Computed values

| Crystal | Case | Functional | Remark | Result |
|---|---|---|---|---|
| the reaction SiCl2I2* → SiClI2* + Cl* on Si-terminated HfSi(210) (axes b < c < a) | - | rev-vdW-DF2 | not checked against measurements; a pose with a barely broken bond is lower | reaction energy (each species adsorbed separately) -1.18 eV |
| silicon-rich a-SiN:H ([H] = 13 at.%, cell composition Si$_{52}$N$_{56}$H$_{16}$) | reaction Si-Si + H2 → Si-H + H-Si of one molecule with one Si-Si bond, at one 2.37 Å bond picked as typical, with the attacked Si bonded to 2 N and 2 Si, and the leaving Si to 1 H, 2 N and 1 Si at angles of 100°, 114° and 119° to the bond | PBE0-D3(BJ) on r2SCAN+rVV10 geometries | the same calculation in r2SCAN+rVV10 missed its lab check on reaction energies; the glass is a bond-switching model | reaction energy (from the free gas and the empty glass, negative if favourable) 0.57 eV |
| the reaction SiH3Cl* → SiH3* + Cl* on Si-terminated tetragonal MoSi2(112) precovered with 4.0 N(CH3)2 per nm² | 1.24 nm² cell | r2SCAN+rVV10//rev-vdW-DF2 | not checked against measurements; an adsorbed state may be short-lived | reaction energy (each species adsorbed separately) -0.62 eV |
| dissociation step *Pt(CH$_3$)$_2$(CO) → *Pt(CH$_3$)(CO) + *CH$_3$ on the (111) facet of Pt | - | rev-vdW-DF2 | this method puts whole depositions too far uphill | reaction energy (each species adsorbed separately) -0.28 eV |
| reaction of adsorbed cyclo[CH(O)CH$_2$CH$_2$CHCHCH$_2$CH$_2$CH] with adsorbed O to adsorbed cyclo[CCH(O)CH$_2$CH$_2$CHCHCH$_2$CH$_2$] and OH on Ir(100) | - | optB88-vdW//rev-vdW-DF2 | not checked against measurements | reaction energy (each species adsorbed separately) -0.95 eV |
| dissociation of adsorbed HCHO into adsorbed HCO and H on C$_2$H$_5$-precovered Ru(0001) (5.9 C$_2$H$_5$ per nm²) | 1.02 nm² cell | RPBE//rev-vdW-DF2 | not checked against measurements; the layer rearranges into a higher form than its reference, and a lower one may exist; an adsorbed state may be short-lived | reaction energy (each species adsorbed separately) -0.28 eV |
| bare bixbyite In2O3(111) | etch step *OH + *OH → *O + H2O(g) (H2O forming from OH and a neighbouring OH; once the site has reacted with 2 HF), 1.78 nm² cell | r2SCAN+rVV10 | not checked against measurements; other bonds change too; the initial surface may have a lower form | reaction energy (to the separated products, at the best site found) 1.90 eV |
| reaction CO* → C* + O* on Si-terminated tetragonal WSi2(112) precovered with 14.5 Si per nm² | 1.24 nm² cell | RPBE//rev-vdW-DF2 | not checked against measurements; the surface itself rearranges; the layer rearranges into a lower form than its reference; an adsorbed state may be short-lived; the search may have missed a lower arrangement of the layer | reaction energy (each species adsorbed separately) -2.07 eV |
| the reaction Zr(CH3O)(MeCp)* → Zr(MeCp)* + CH3O* on Al-terminated D023-ZrAl3(110) | - | optB88-vdW//rev-vdW-DF2 | this method puts whole depositions too far uphill | reaction energy (each species adsorbed separately) -0.08 eV |
| Cl/Si$_{0.5}$Ge$_{0.5}$(100)-(2×1) at a coverage of one Cl on each dimer atom | etch step (*Si)SiCl3 → *SiCl + SiCl2(g) (SiCl2 leaving; once the site has reacted with 2 Cl2), at the Si that starts bonded to Cl at 2.05, Cl at 2.05, Cl at 2.06 and Si at 2.46 Å, whose 2.06 Å bond breaks, whose 2.46 Å bond breaks, 1.22 nm² cell | rev-vdW-DF2//r2SCAN+rVV10 | not checked against measurements; includes the strain of a crowded layer; may include the relief of strain in an etched pit; one random arrangement of the alloy | reaction energy (to the adsorbed products, before desorption) 0.54 eV |
| reaction Ni(tmeda)Cl* → NiCl* + tmeda* on Ni(111) | tmeda: tetramethylethylenediamine | r2SCAN+rVV10//rev-vdW-DF2 | this method puts whole depositions too far uphill | reaction energy (each species adsorbed separately) 0.85 eV |
| hydrogenated amorphous silicon, with 10% H (modelled as H12Si108) | reaction Si-H + HCl → Si-Cl + H2 of one molecule with one Si-H bond, at one 1.5 Å bond picked as typical, with the attacked Si bonded to H at 1.50, Si at 2.38, Si at 2.39 and Si at 2.41 Å, and the leaving H to 1 Si | PBE0-D3(BJ) on r2SCAN+rVV10 geometries | the same calculation in r2SCAN+rVV10 missed its lab check on reaction energies; a learned potential made the glass; some cells of the glass have a lower form | reaction energy (from the free gas and the empty glass, with the by-product removed to the gas, negative if favourable) -0.29 eV |
| Ge(111):H (1 H per top Ge) | etch step (*Ge)SiHF2 → *GeH + SiF2(g) (SiF2 leaving), 1.25 nm² cell | HSE06-D3(BJ)//r2SCAN+rVV10 with a CCSD(T) cluster correction | r2SCAN+rVV10 missed its lab check on desorption | reaction energy (to the separated products) 1.84 eV |
| amorphous Ta2O5 with 4.7 OH per nm² | reaction O-Zr(NEtMe)3* + H2O → O-Zr(NEtMe)2(OH)* + HNEtMe (co-reactant's ligand exchange; following O-H* + Zr(NEtMe)4 → O-Zr(NEtMe)3* + HNEtMe; the grafted Zr is bonded to one O and one OH of the surface), 1.27 nm² cell | RPBE//r2SCAN+rVV10 | not checked against measurements; one patch of a glass that a learned potential made; other bonds change too | reaction energy (from the separated reactants to the separated products) -1.02 eV; reaction energy (from the separated reactants to the adsorbed products, before desorption) -0.80 eV; desorption energy of the gaseous product -0.22 eV |
| reaction MoCp(CO)(NO)* → MoCp(NO)* + CO* on Mo(111) | - | rev-vdW-DF2 | this method puts whole depositions too far uphill | reaction energy (each species adsorbed separately) 0.17 eV |
| GaN(0001) with three quarters of the topmost Ga atoms bearing OH and the remaining quarter bearing H$_2$O | reaction O-H* + Si2Cl6 → O-Si(SiCl3)Cl2* + HCl (first ligand exchange; SiCl3 = trichlorosilyl), 1.05 nm² cell | RPBE//r2SCAN+rVV10 | not checked against measurements; the polar slab has an unscreened field | reaction energy (from the separated reactants to the separated products) 0.61 eV |